First-principles data

Q: What does HSE06 give for $\mathrm{W_{Al}}$ in AlN (charge -1, spin 2, about Cs symmetry, nucleus: Al with 4 N at 1.85 to 1.91 Å, 2.92 Å from the atom with the most spin, mean of 2 alike) (remark: sensitive to the k-mesh)?
A: The ²⁷Al C$_Q$ is -3.97 MHz, the η$_{EFG}$ is 0.28, the site spin magnetisation (Voronoi-cell integration) is 0.103 electrons, the site-projected net spin of s character (PAW sphere) is 0.002 electrons, the N$_p$↑ − N$_p$↓ in the atom's PAW sphere is 0.012 electrons and the d-orbital spin population in the atom's PAW sphere is 0.015 electrons.

Task: estimate the PBEsol on HSE06 geometries result for the $\mathrm{C_{Al}}$–$\mathrm{Cl_{O}}$ complex in sapphire (Al$_2$O$_3$) (charge +1, spin 1/2, about C1 symmetry, nucleus: Al with 6 O at 1.85 to 2.17 Å, 2.8 Å from the atom with the most spin).
Answer: ²⁷Al C$_Q$ 6.61 MHz and site spin magnetisation (Voronoi-cell integration) 0.004 electrons